At the PBEsol+DMFT level, HfPV [P6̄2m] shows a largest long-lived d-shell local moment in the paramagnetic state of 0.611 μ_B, a largest instantaneous d-electron local moment of 1.936 μ_B and a quasiparticle mass enhancement 1/Z of 1.478.
According to PBEsol+DMFT, CoCsS₂ [Immm] (-2.4% uniaxial strain parallel to [001]) has a largest long-lived d-shell local moment in the paramagnetic state of 0.692 μ_B, a largest instantaneous d-electron local moment of 1.673 μ_B and a quasiparticle mass enhancement 1/Z of 1.674.
According to PBEsol+DMFT, AuRuZnZr [I4̄m2] has a largest long-lived d-shell local moment in the paramagnetic state of 0.063 μ_B, a largest instantaneous d-electron local moment of 1.427 μ_B and a quasiparticle mass enhancement 1/Z of 1.071.
At the PBEsol+DMFT level, Se₆SnTiZr [P3m1] shows a largest long-lived d-shell local moment in the paramagnetic state of 0.048 μ_B and a largest instantaneous d-electron local moment of 1.439 μ_B.
At the PBEsol+DMFT level, Hf2MnFeRu4 [I4/mmm] shows a largest long-lived d-shell local moment in the paramagnetic state of 3.526 μ_B and a largest instantaneous d-electron local moment of 3.713 μ_B.
According to PBEsol+DMFT, MoP₃TaW [R3] has a largest long-lived d-shell local moment in the paramagnetic state of 0.085 μ_B, a largest instantaneous d-electron local moment of 1.731 μ_B and a quasiparticle mass enhancement 1/Z of 1.038.
At the PBEsol+DMFT level, HfPdTiW [P4mm] shows a largest long-lived d-shell local moment in the paramagnetic state of 0.073 μ_B, a largest instantaneous d-electron local moment of 1.603 μ_B and a quasiparticle mass enhancement 1/Z of 1.056.
At the PBEsol+DMFT level, Rh3PtGa2 [P-3m1] shows a largest long-lived d-shell local moment in the paramagnetic state of 0.089 μ_B, a largest instantaneous d-electron local moment of 1.229 μ_B and a quasiparticle mass enhancement 1/Z of 1.141.